{"formula": "CrNb3S6(10-11)", "sg": "P6322", "case": "outermost layer Nb, subsurface S, S, Nb, S and Cr", "xc": "DFT (r2SCAN)", "work function φ [eV]": 3.91}
{"formula": "Nb3Ru5B2", "sg": "P4/mbm", "case": "(210) surface, ending in Ru2B2 over Ru", "xc": "DFT (r2SCAN)", "work function φ [eV]": 4.58}
{"formula": "Heusler Ni2TaAl(110)", "case": "outermost layer Ni2TaAl, subsurface Ni2TaAl", "xc": "DFT (r2SCAN)", "work function φ [eV]": 4.48}
{"formula": "Co5Ga6(011)", "sg": "Immm", "case": "outermost layer Ga, subsurface Co and Ga", "xc": "DFT (r2SCAN)", "work function φ [eV]": 4.15}